Computed values

According to harmonic transition-state theory on r²SCAN+rVV10//rev-vdW-DF2, CH3N(CH)CH* dissociation into CH3NCH* and CH* on Mo(110) (remark: the same calculation in rev-vdW-DF2 missed its lab check on barriers) has a log10 of the forward rate constant in s⁻¹ (200 °C) of 7.1, a log10 of the forward rate constant in s⁻¹ (300 °C) of 8.3, a log10 of the forward rate constant in s⁻¹ (400 °C) of 9.1 and a log10 of the backward rate constant in s⁻¹ (300 °C, per site at unit coverages) of -8.7. At the harmonic transition-state theory on r²SCAN+rVV10//rev-vdW-DF2 level, CH2CHC(C)O* → CHCHC(C)O* + H* on Ru(10-15) (remark: the same calculation in rev-vdW-DF2 missed its lab check on barriers) shows a log10 of the forward rate constant in s⁻¹ (200 °C) of 4.1, a log10 of the forward rate constant in s⁻¹ (300 °C) of 5.7, a log10 of the forward rate constant in s⁻¹ (400 °C) of 6.8 and a log10 of the backward rate constant in s⁻¹ (300 °C, per site at unit coverages) of 4.3.